When InAl$_{3}$P$_{4}$ (P$\bar{4}$3m) is calculated with r2SCAN, the average Bader volume per In atom is 20.4 Å³, the average Bader volume per Al atom is 6.5 Å³ and the average Bader volume per P atom is 33.5 Å³.
We ran r2SCAN+rVV10 on K$_{3}$SrIn$_{3}$I$_{8}$ (R$\bar{3}$m) and found that its average Bader volume per K atom is 22.9 Å³, its average Bader volume per Sr atom is 20.6 Å³, its average Bader volume per In atom is 32.9 Å³ and its average Bader volume per I atom is 56.7 Å³.
We ran r2SCAN on V$_{2}$Ru$_{3}$Zn (P4/mmm) and found that its average Bader volume per V atom is 8.9 Å³, its average Bader volume per Ru atom is 17.0 Å³ and its average Bader volume per Zn atom is 11.3 Å³.
When Ta8Nb21 (I4/m) is calculated with r2SCAN, the average Bader volume per Ta atom is 18.9 Å³ and the average Bader volume per Nb atom is 17.7 Å³.
When Li4AuI5 (R3m) is calculated with r2SCAN+rVV10, the average Bader volume per Li atom is 4.1 Å³, the average Bader volume per Au atom is 29.5 Å³ and the average Bader volume per I atom is 55.0 Å³.
We ran r2SCAN+rVV10 on RbHg3Cl7 (C2/m) and found that its average Bader volume per Rb atom is 28.3 Å³, its average Bader volume per Hg atom is 22.1 Å³ and its average Bader volume per Cl atom is 29.0 Å³.
We ran r2SCAN on EuGe(PO$_{4}$)$_{2}$ (C2/m) and found that its average Bader volume per Eu atom is 19.2 Å³, its average Bader volume per Ge atom is 5.7 Å³, its average Bader volume per P atom is 2.8 Å³ and its average Bader volume per O atom is 14.4 Å³.
We ran r2SCAN+rVV10 on Cs4SbBr (C2/c) and found that its average Bader volume per Cs atom is 45.9 Å³, its average Bader volume per Sb atom is 78.3 Å³ and its average Bader volume per Br atom is 40.9 Å³.
We ran r2SCAN on Ni$_{2}$InSe$_{2}$S (Cc) and found that its average Bader volume per Ni atom is 14.1 Å³, its average Bader volume per In atom is 20.0 Å³, its average Bader volume per Se atom is 27.8 Å³ and its average Bader volume per S atom is 23.7 Å³.
We ran r2SCAN+rVV10 on Sr$_{3}$GeSe$_{4}$ (Pmm2) and found that its average Bader volume per Sr atom is 19.2 Å³, its average Bader volume per Ge atom is 22.4 Å³ and its average Bader volume per Se atom is 38.0 Å³.
We ran r2SCAN+rVV10 on C$_{6}$H$_{20}$N$_{3}$O$_{8}$P (P2$_{1}$) and found that its average Bader volume per C atom is 8.5 Å³, its average Bader volume per H atom is 3.3 Å³, its average Bader volume per P atom is 2.8 Å³, its average Bader volume per O atom is 17.8 Å³ and its average Bader volume per N atom is 14.4 Å³.
We ran r2SCAN on Cl4 Ir1 Sc4 (No. 15) and found that its average Bader volume per Sc atom is 11.7 Å³, its average Bader volume per Ir atom is 35.6 Å³ and its average Bader volume per Cl atom is 27.7 Å³.
When Co3RhSb4 (P2/m) is calculated with r2SCAN, the average Bader volume per Co atom is 12.7 Å³, the average Bader volume per Rh atom is 17.6 Å³ and the average Bader volume per Sb atom is 20.9 Å³.
When Rb2KNa3Br6 (C2/m) is calculated with r2SCAN+rVV10, the average Bader volume per Rb atom is 28.1 Å³, the average Bader volume per K atom is 22.0 Å³, the average Bader volume per Na atom is 10.0 Å³ and the average Bader volume per Br atom is 45.1 Å³.
When Cu$_{7}$Zn (Fm$\bar{3}$m) is calculated with r2SCAN, the average Bader volume per Cu atom is 11.7 Å³ and the average Bader volume per Zn atom is 11.5 Å³.
We ran r2SCAN on Hf$_{5}$Sn$_{3}$S (P6$_{3}$/mcm) and found that its average Bader volume per Hf atom is 16.2 Å³, its average Bader volume per Sn atom is 27.6 Å³ and its average Bader volume per S atom is 19.1 Å³.
We ran r2SCAN on Ca$_{2}$Rh$_{5}$AgB$_{2}$ (P4/mbm) and found that its average Bader volume per Ca atom is 11.5 Å³, its average Bader volume per Rh atom is 17.8 Å³, its average Bader volume per Ag atom is 17.3 Å³ and its average Bader volume per B atom is 7.4 Å³.
When HfVCAs (P-3m1) is calculated with r2SCAN, the average Bader volume per Hf atom is 12.3 Å³, the average Bader volume per V atom is 9.0 Å³, the average Bader volume per C atom is 12.9 Å³ and the average Bader volume per As atom is 20.6 Å³.
We ran r2SCAN on Ta$_{2}$As (Pnnm) and found that its average Bader volume per Ta atom is 16.1 Å³ and its average Bader volume per As atom is 18.8 Å³.
We ran r2SCAN on RbLiBaF$_{4}$ (Cmcm) and found that its average Bader volume per Rb atom is 22.9 Å³, its average Bader volume per Li atom is 3.0 Å³, its average Bader volume per Ba atom is 23.7 Å³ and its average Bader volume per F atom is 15.1 Å³.
We ran r2SCAN on Y$_{3}$Cu$_{2}$Al (P4/mmm) and found that its average Bader volume per Y atom is 17.0 Å³, its average Bader volume per Cu atom is 25.1 Å³ and its average Bader volume per Al atom is 29.0 Å³.
When Nb$_{2}$IrSe$_{6}$ (C2/m) is calculated with r2SCAN+rVV10, the average Bader volume per Ir atom is 17.0 Å³, the average Bader volume per Nb atom is 13.0 Å³ and the average Bader volume per Se atom is 26.1 Å³.
When Co$_{4}$ZnGa$_{11}$ (P2/m) is calculated with r2SCAN, the average Bader volume per Co atom is 13.0 Å³, the average Bader volume per Zn atom is 14.3 Å³ and the average Bader volume per Ga atom is 16.1 Å³.
We ran r2SCAN on Ca$_{7}$CrN$_{6}$ (Pbcn) and found that its average Bader volume per Ca atom is 13.3 Å³, its average Bader volume per Cr atom is 8.5 Å³ and its average Bader volume per N atom is 19.4 Å³.
We ran r2SCAN+rVV10 on Ba$_{4}$RhAuCl$_{2}$ (P2/m) and found that its average Bader volume per Ba atom is 30.0 Å³, its average Bader volume per Rh atom is 39.3 Å³, its average Bader volume per Au atom is 41.7 Å³ and its average Bader volume per Cl atom is 35.7 Å³.
When scandium monoxide (Fm$\bar{3}$m) is calculated with r2SCAN, the average Bader volume per Sc atom is 9.7 Å³ and the average Bader volume per O atom is 12.3 Å³.
When PbZnNiO$_{4}$ (Imma) is calculated with r2SCAN+U, the average Bader volume per Pb atom is 13.3 Å³, the average Bader volume per Zn atom is 11.4 Å³, the average Bader volume per Ni atom is 8.9 Å³ and the average Bader volume per O atom is 12.7 Å³.
When CaNi$_{2}$CuGa$_{4}$ (R$\bar{3}$m) is calculated with r2SCAN, the average Bader volume per Ca atom is 14.9 Å³, the average Bader volume per Ni atom is 15.0 Å³, the average Bader volume per Cu atom is 11.8 Å³ and the average Bader volume per Ga atom is 17.8 Å³.
When La2Pd8P (Amm2) is calculated with r2SCAN, the average Bader volume per La atom is 20.9 Å³, the average Bader volume per Pd atom is 18.3 Å³ and the average Bader volume per P atom is 15.3 Å³.
When Al8 Co2 Nd1 (No. 55) is calculated with r2SCAN, the average Bader volume per Nd atom is 20.4 Å³, the average Bader volume per Co atom is 30.7 Å³ and the average Bader volume per Al atom is 11.8 Å³.
We ran r2SCAN on Mn$_{5}$Rh (Cmmm) and found that its average Bader volume per Mn atom is 13.2 Å³ and its average Bader volume per Rh atom is 18.9 Å³.
When AuGe$_{5}$Te$_{4}$ (Cm) is calculated with r2SCAN+rVV10, the average Bader volume per Au atom is 26.4 Å³, the average Bader volume per Ge atom is 19.7 Å³ and the average Bader volume per Te atom is 31.1 Å³.